First-principles data

Compound & Symmetry & Case & Functional & Remark & Result \\
\hline
TiIrPt2 & P4/mmm & Ag substituting for Pt, 1 in 16 & DFT-PBEsol & - & density of states N(E) averaged over approximately EF ± 0.4 eV 0.488 states/eV per atom \\
MgSn2 & R32 & magnesium-site manganese (Mn_Mg), substitution level 1/8 & rev-vdW-DF2 & doubtful & density of states N(E) averaged over approximately EF ± 0.4 eV 0.484 states/eV per atom \\
V6AsP & Pm-3 & - & LAK & - & density of states N(E) averaged over approximately EF ± 0.4 eV 0.626 states/eV per atom \\
TiHf4NbC6 & P3m1 & - & DFT (r2SCAN) & - & density of states N(E) averaged over approximately EF ± 0.4 eV 0.188 states/eV per atom \\
B2 RhIn & - & indium-site antimony (Sb_In), substitution level 1/16 & r²SCAN+rVV10 & - & density of states N(E) averaged over approximately EF ± 0.4 eV 0.538 states/eV per atom \\
L12-ordered CrPt3 & - & chromium-site bismuth (Bi_Cr), substitution level 1/8 & BEEF-vdW & - & density of states N(E) averaged over approximately EF ± 0.4 eV 1.091 states/eV per atom; spin polarization near EF 55.19 %; maximum atom-resolved spin moment 2.918 Bohr magnetons \\
SrPbAl2O6 & Fm-3m & - & r²SCAN-L & - & density of states N(E) averaged over approximately EF ± 0.4 eV 0.629 states/eV per atom \\
NiAs-type ScTe & - & - & vdW-DF-cx & - & density of states N(E) averaged over approximately EF ± 0.4 eV 0.820 states/eV per atom \\